Simulation summary

Calculations on SiBr$_3$Cl(a) → SiBr$_2$Cl(a) + Br(a) on the Si-terminated (112) face of the tetragonal polymorph of MoSi$_2$ with RPBE//rev-vdW-DF2 (remark: the reactant is unbound in this method, so this means little) yield a forward activation barrier from the adsorbed reactant of 0.63 eV.
With RPBE//rev-vdW-DF2, we obtain for the dissociation of adsorbed IrF$_2$ into adsorbed IrF and F on Ir(111) a forward activation barrier from the adsorbed reactant of 0.22 eV.
With RPBE//rev-vdW-DF2, we obtain for Al(CH$_3$)BrCl(ads) → Al(CH$_3$)Cl(ads) + Br(ads) on Al-terminated Al$_3$Ti(110) a forward activation barrier from the adsorbed reactant of 0.13 eV and an apparent activation barrier, referenced to the gas-phase reactant of -0.84 eV.
With rev-vdW-DF2, we obtain for the surface reaction CH$_3$CH$_2$CHC_ads → CH$_3$CHCHC_ads + H_ads on TiN(100), N/Ti termination (remark: this method missed its lab check) a forward activation barrier from the adsorbed reactant of 1.19 eV.
With r²SCAN+rVV10//rev-vdW-DF2, we obtain for the elementary step CH$_3$N(CH)CH$_2$* → CH$_3$NCH* + CH$_2$* on IrAl(110) with mixed Al/Ir termination (remark: the same calculation in rev-vdW-DF2 missed its lab check) a forward activation barrier from the adsorbed reactant of 1.15 eV.
Calculations on the reaction AlH(N(CH3)2)2* → Al(N(CH3)2)2* + H* on Al/Rh-terminated RhAl(110) with optB88-vdW//rev-vdW-DF2 (remark: the same calculation in rev-vdW-DF2 missed its lab check) yield a forward activation barrier from the adsorbed reactant of 0.24 eV and an apparent activation barrier, referenced to the gas-phase reactant of -3.10 eV.
Calculations on the reaction C2* → 2 C* on Al-terminated θ-CuAl2(001) with rev-vdW-DF2 (remark: this method missed its lab check; the saddle has no imaginary mode on a rigid slab) yield a forward activation barrier from the adsorbed reactant of 2.01 eV.
With optB88-vdW//rev-vdW-DF2, we obtain for the dissociation of adsorbed C$_2$H$_6$ into adsorbed C$_2$H$_5$ and H on Ru(10-15) (remark: the same calculation in rev-vdW-DF2 missed its lab check) a forward activation barrier from the adsorbed reactant of 0.52 eV and an apparent activation barrier, referenced to the gas-phase reactant of 0.03 eV.
Calculations on CH$_2$NH(ads) → CH$_2$N(ads) + H(ads) on Si-terminated NbSi$_2$(10-12) with RPBE//rev-vdW-DF2 (remark: the surface itself rearranges) yield a forward activation barrier from the adsorbed reactant of 0.99 eV and an apparent activation barrier, referenced to the gas-phase reactant of -0.14 eV.
With rev-vdW-DF2, we obtain for C$_2$H$_5$* → CH$_3$* + CH$_2$* on Si-terminated RhSi(011) (MnP-type, b < a < c) (remark: this method missed its lab check) a forward activation barrier from the adsorbed reactant of 2.22 eV.
With rev-vdW-DF2, we obtain for the elementary step CH$_4$* → CH$_3$* + H* on CH-covered Rh(111) with 4.0 preadsorbed CH per nm² (1.01 nm² surface supercell) (remark: this method missed its lab check on clean surfaces' barriers) a forward activation barrier from the adsorbed reactant of 0.64 eV, an activation barrier for the back reaction starting from separately adsorbed products of 0.52 eV, an apparent activation barrier, referenced to the gas-phase reactant of 0.47 eV and a coverage-induced shift of the transition-state energy from its clean-surface value, both relative to the gas phase of -0.01 eV.
With r²SCAN+rVV10//rev-vdW-DF2, we obtain for the elementary step SiCl$_3$N(CH$_3$)$_2$* → SiCl$_2$N(CH$_3$)$_2$* + Cl* on the Si-terminated (210) surface of TiSi (cell with b < c < a) (remark: the same calculation in rev-vdW-DF2 missed its lab check) a forward activation barrier from the adsorbed reactant of 0.35 eV and an apparent activation barrier, referenced to the gas-phase reactant of -0.56 eV.